DFT results

| Compound | System | Functional | Combined contribution of all aluminum atoms to the net spin magnetisation [electrons] | Combined contribution of all copper atoms to the net spin magnetisation [electrons] | Combined contribution of all nitrogen atoms to the net spin magnetisation [electrons] | Combined contribution of all oxygen atoms to the net spin magnetisation [electrons] |
|---|---|---|---|---|---|---|
| alpha-aluminum(III) oxide | Cu$_\text{i}$–N$_\text{O}$, defect charge +3, electron spin 3/2, point symmetry ~C1 | HSE06 | 0.02 | 0.94 | 1.06 | 0.97 |